BiIn3Te6 in P21/m by r2SCAN+D3(BJ) => mean spacing of the layers 12.42 Å
Nb8MoRh7 in Cmmm, distant dopant pair by PET-OMat-S (machine-learned potential) => interaction energy of the pair (negative for attraction) -0.368 eV
Mo2AsS2 in P21/m, (010) surface, 6.3 Å film by r2SCAN+rVV10 => surface energy 1.5 J/m2
La3Cu3Bi4 in I-43d, As substituting for Bi, 1 in 16 by SevenNet-0+D3(BJ) (machine-learned potential) => substitution energy -0.3 eV
Ta2SnSe4(100) in Imm2, 8.5 Å thick by DFT-PBEsol => density of states within about 0.2 eV of the Fermi level 0.481 states/eV per atom
MnNi3S4 in P-43m, substitutional Cr impurity at the Mn site, on 1 of 4 sublattice sites by DFT-r2SCAN => lattice constant a 5.125 Å, mean distance from the doped site to its 4 nearest neighbours 2.146 Å, change in volume per atom 1.063 %
USiS in P4/nmm by DFT-HSE06 => computed band gap 0.0 eV
LaPt3Sb in I4mm by DFT-HSE06 => computed band gap 0.0 eV
NaCd2InS4(100) in I-42m, 6.0 Å thick by DFT-PBEsol => surface energy 0.5 J/m2
CaAl2S2Se2 in Cccm, neutral Al interstitial, 56-atom cell by DFT-r2SCAN (remark: doubtful) => largest spin moment on one atom 0.330 μB
TaMnPt2 in I4/mmm, (100) surface, 3.9 Å film by PBEsol+SOC => surface energy 2.6 J/m2
Au8Cu4Bi in C2/m, Ni substituting for Au (14-fold site), 1 in 16 by DFT-r2SCAN => density of states within about 0.4 eV of the Fermi level 0.370 states/eV per atom